First-principles data

We ran HSE06@PBE on ZnGaAlO4 (space group Imma, No. 74) and found that its calculated VBM–CBM gap is 5.02 eV.